Simulation summary

When Hf₂Ta₆SiGe₃ (#5) is calculated with r2SCAN-L (remark: doubtful: it includes the strain energy of another functional's geometry), the formation energy referenced to the Fmm2 phases of HfTa₃Si₂ and HfTa₃Ge₂ is 0.522 meV per atom.